Calculated properties

crystal	space group	method	result
CrGe2F6	C2/c	r2SCAN+SOC	anisotropy constant K 0.085 MJ/m³; magnetocrystalline anisotropy (MCA) 0.067 meV per magnetic atom
HgGaAlSe2S2	C2	r2SCAN+rVV10 shifted to the HSE06 gap	real part of the refractive index for E ∥ b at 589 nm 2.66; index of refraction for a-polarized light (589 nm) 2.66; index of refraction at 589 nm for light polarized perpendicular to the ab-plane 2.81
Rh5Zn intermetallic	P4/mmm	DFT (r2SCAN)	ratio of absorption cross-section to particle volume for a small sphere suspended in water at wavelengths of 400 to 700 nm 7.9 μm²/μm³; ratio of absorption cross-section to particle volume for a small sphere suspended in water at wavelengths of 700 to 1350 nm 1.9 μm²/μm³
Ca3Ni2PdPt6 intermetallic	R-3m	DFT (r2SCAN)	modulus of the palladium nuclear quadrupole coupling e²Qq/h 182 MHz; highest zero-field quadrupole resonance frequency of the Pd nuclei 54.6 MHz
rubidium chromium telluride RbCrTe2	P-3m1	r2SCAN+rVV10	absolute value of the spin moment μ_S at the Cr site (SOC included) 3.24 μ_B
ScPd15Zn4 intermetallic	P4/mmm	DFT (r2SCAN)	real part of the dielectric function at 633 nm -3.8; ε″(633 nm) 21
Sn2SF2	C2/m	r2SCAN+rVV10	energy spacing of the two uppermost valence bands 0.87 eV
LiTaF6	Fm-3m	hybrid DFT (HSE06)	computed energy gap 8.48 eV
Ni6IrPd	P4/mmm	DFT (r2SCAN)	per-atom electron population of the occupied Ni(3d) states 8.7; DOS-weighted average of E − E_F over occupied Ni 3d states -2.28 eV; per-atom electron population of the occupied Ir(5d) states 8.1; DOS-weighted average of E − E_F over occupied Ir 5d states -3.50 eV; per-atom electron population of the occupied Pd(4d) states 9.4; DOS-weighted average of E − E_F over occupied Pd 4d states -3.53 eV
Hf4ZrZn	P4/mmm	DFT (r2SCAN)	ratio of absorption cross-section to particle volume for a small sphere suspended in water at wavelengths of 400 to 700 nm 16 μm²/μm³; ratio of absorption cross-section to particle volume for a small sphere suspended in water at wavelengths of 700 to 1350 nm 5.7 μm²/μm³
Ba3NI3	C2/m	r2SCAN+rVV10	closest Ba–N contact distance 2.40 Å; closest Ba–I contact distance 3.49 Å
strontium aluminum antimonide Sr3Al2Sb4	C2/m	r2SCAN+rVV10	N(E_F) with SOC 0.04 per eV per atom
Rb2TcO4	Pnma	DFT (r2SCAN)	electron effective mass m* 6.10 m_e
lanthanum cobalt bromide La6CoBr10	P-1	r2SCAN+rVV10	cell volume per atom 32.3 Å^3/atom
CuAuTeSe3	P2_1/m	DFT (r2SCAN)	shear modulus 21.5 GPa; Young's modulus 53.5 GPa; Poisson's ratio 0.24; mass density 7.06 g/cm³; inverse volume compressibility 28.8 GPa; Ranganathan–Ostoja-Starzewski anisotropy index 2.3
rubidium actinium vanadium oxide Rb3AcV2O8	P-3m1	DFT (r2SCAN)	computed lowest direct energy gap with spin–orbit effects 3.95 eV